Simulation summary

the gas-phase dissociative electron attachment e⁻ + HfCpH3 → HfH3⁻ + Cp was studied in CCSD(T)//ωB97X-D3(BJ) (remark: not checked against measurements; a ground state's spin is unsure; spin-contaminated), where its thermochemical reaction threshold ΔE(0 K) equals 4.39 eV.

Within GGA-PBEsol, bcc tungsten (remark: not checked against measurements) is found to have a ρ₀ × λ, isotropic constant electron mean free path of 7.87 ×10⁻¹⁶ Ω m².